First-principles data

| Compound | Case | Theory | Remark | ¹⁷O quadrupolar coupling constant C_Q [MHz] |
|---|---|---|---|---|
| amorphous InGaZnO4 quenched at 3 K/ps | O atom (bonded to 1 In and 2 Ga; 2.08 Å from the defect) at interstitial H (charge -1; as a hydroxyl; nearest metals Ga at 2.4 Å, In at 2.7 Å, Ga at 2.7 Å, In at 2.9 Å and Ga at 3.2 Å) | LAK on r2SCAN geometries | such values missed their lab check; a learned potential made the glass; it may ionize in a larger cell; metals trap two of the electrons, and in HSE06 such forms are almost never as stable as charge +1 | 4.38 |